Computed values

Compound & Symmetry & System & Theory & Remark & Result & experiment \\
\hline
rhombohedral BaTiO3 & R3m & Rh substituting for Ti, 1 in 7 & DD-PBE0 & - & calculated widest gap in the density of states around E$_{F}$ 1.604 eV; calculated HOMO-LUMO gap 1.323 eV; net spin magnetic moment per cell 1 μB; largest local magnetic moment (spin contribution) 0.625 μB & undoped BaTiO3 (P4mm): band gap = 3.4 eV (bulk) \\
Cs2K2OsO4 & C2/m & - & r²SCAN & - & E$_{form}$ -1.42 eV/atom & - \\
AgMn$_{2}$AsTe$_{4}$ & No. 121 & - & PBEsol & not the ground state & E$_{form}$ 0.14 eV/atom & - \\
Sn3Ge2Si7 & Cm & neutral Sn vacancy (next to 1 Ge, 1 Si and 2 Sn), 36-atom cell & HSE06 & - & density of states within about 0.4 eV of the Fermi energy 0.093 states/eV per atom & - \\
Pb$_{3}$Hf$_{2}$TiO$_{9}$ & No. 156 & neutral Ti-on-Pb antisite (site 1 of 3), 30-site supercell & r²SCAN & - & net spin magnetic moment per cell 2.002 μB; largest local magnetic moment (spin contribution) 1.402 μB & - \\
CoAl$_{3}$ & No. 194 & neutral Al-on-Co antisite, 32-site supercell & AM05 & - & density of states within about 0.4 eV of the Fermi energy 0.342 states/eV per atom & - \\
BaSr$_{2}$ZnF$_{8}$ & No. 10 & - & HSE06 & - & calculated widest gap in the density of states around E$_{F}$ 7.474 eV; calculated HOMO-LUMO gap 7.474 eV & - \\
RuIr$_{4}$Co$_{3}$ & No. 123 & (110) slab, 5.6 Å slab & PBEsol & - & density of states within about 0.2 eV of the Fermi energy 1.663 states/eV per atom; spin polarization ratio near the Fermi energy -14.12 %; largest local magnetic moment (spin contribution) 1.204 μB & - \\
Hf2ZrS4Se2 & C2 & - & HSEsol & - & calculated band gap 1.50 eV & - \\
CrTi$_{2}$ZrN$_{4}$ & No. 139 & neutral Ti monovacancy, 32-atom cell, μ$_{i}$ = μ$_{i}$(pure element) & PBEsol & - & E$_{f}$ 3.48 eV & - \\
Mn2B & I4/mcm & Ag substituting for Mn, 1 in 16 & SevenNet-0 (machine-learned potential) & - & ΔE$_{sub}$ 4.29 eV & - \\
YSc4Pd5 & P4/mmm & (110) surface, 7.0 Å film & PBEsol & - & surface energy γ 1.27 J m-2 & - \\
GeS$_{2}$ & No. 122 & Se at the S position, sublattice concentration 1/32 & HSE06 & - & a 5.742 Å; c lattice constant 9.029 Å; doped-site bond distance d$_{avg}$, averaged over the 2 nearest neighbours 2.350 Å; relative change in volume per atom 0.531 % & - \\
IrAl$_{3}$ & No. 194 & Pd at the Ir position, with 12.5% palladium & r²SCAN & - & density of states within about 0.4 eV of the Fermi energy 0.216 states/eV per atom & - \\
MgYRh & No. 62 & (010) slab, 8.1 Å slab & TM & doubtful: it includes the strain energy of another functional's geometry & surface energy γ 1.46 J m-2 & - \\
Li$_{2}$MnF$_{5}$ & No. 15 & neutral Li monovacancy, 32-atom cell, μ$_{i}$ = μ$_{i}$(pure element) & r²SCAN & - & E$_{f}$ 4.48 eV & - \\
CoPt$_{2}$O$_{6}$ & No. 162 & (11-20) slab, 10.2 Å slab & PBEsol & - & surface energy γ 1.36 J m-2 & - \\
BaSrCo$_{4}$O$_{6}$ & No. 12 & - & HISS & doubtful: the cells may differ in a second way, such as a distortion that only some of them made, so their differences needn't come from the stated change & calculated band gap 3.39 eV & - \\
Ga$_{3}$AlP$_{3}$Sb & No. 25 & neutral Ga-on-Sb antisite, 32-atom cell, μ$_{i}$ = μ$_{i}$(pure element) & r²SCAN & doubtful & E$_{f}$ 0.82 eV & - \\
Ti2ZnAl & P4/mmm & (110) surface, 9.9 Å film & PET-OMat-S (machine-learned potential) & - & surface energy γ 1.59 J m-2 & - \\
NbWS$_{3}$Te & No. 6 & neutral Nb-on-W antisite, 36-site supercell & r²SCAN+D3(BJ) & - & density of states within about 0.4 eV of the Fermi energy 0.463 states/eV per atom & - \\
Ca$_{5}$Pd$_{4}$Ag & No. 123 & (101) slab, 3.4 Å slab & HSE06 & doubtful: it includes the strain energy of another functional's geometry & surface energy γ 0.90 J m-2 & - \\
La$_{4}$Ag$_{2}$As$_{4}$SO & No. 8 & - & r²SCAN & - & average volume per atom 24.3 Å³ per atom & - \\
MnMoP2 & P63/mmc & (11-20) surface, 8.0 Å film & PBEsol & doubtful & E$_{vac}$ − E$_{F}$ 4.62 eV & - \\
Ba$_{6}$Ni$_{5}$O$_{15}$ & No. 155 & neutral Ni monovacancy (site 1 of 3), 26-atom cell, μ$_{i}$ = μ$_{i}$(pure element) & PBEsol & - & E$_{f}$ 2.90 eV & - \\
V2Pt3Se5Te5 & P1 & neutral Te interstitial, 30-atom cell & r²SCAN+D3(BJ) & - & density of states within about 0.4 eV of the Fermi energy 0.314 states/eV per atom; spin polarization ratio near the Fermi energy 27.04 %; net spin magnetic moment per cell 4.783 μB; largest local magnetic moment (spin contribution) 1.433 μB & - \\
Ag$_{2}$In$_{5}$Sn & No. 8 & - & PBEsol & - & density of states within about 0.2 eV of the Fermi energy 0.385 states/eV per atom; Voigt–Reuss–Hill shear modulus 6.57 GPa; Hill-averaged Young's modulus 18.87 GPa; VRH Poisson's ratio 0.436; speed of sound (longitudinal, polycrystalline) 2.651 km s⁻¹; v$_{t}$ (polycrystal) 0.894 km s⁻¹ & - \\
YAgHfS4 & Imma & neutral Ag-on-Y antisite, 28-atom cell & r²SCAN & - & calculated widest gap in the density of states around E$_{F}$ 0.738 eV; calculated HOMO-LUMO gap 0.000 eV & - \\
Na$_{2}$CdSnS$_{4}$ & No. 82 & (100) slab, 12.9 Å slab & PET-OMat-S (machine-learned potential) & - & surface energy γ 0.31 J m-2 & - \\
RuRh$_{2}$ & No. 139 & (001) slab, 22.7 Å slab & PBEsol & - & density of states within about 0.2 eV of the Fermi energy 1.049 states/eV per atom & - \\
In4Al7GeAs10Sb2 & P3m1 & middle pair & r²SCAN & - & a 8.362 Å; c lattice constant 20.58 Å; shortest Ge–Ge distance 6.832 Å & - \\
La4Te3S & R-3m & (11-20) surface, 10.9 Å film & HSE06 & doubtful: it includes the strain energy of another functional's geometry & surface energy γ 0.77 J m-2 & - \\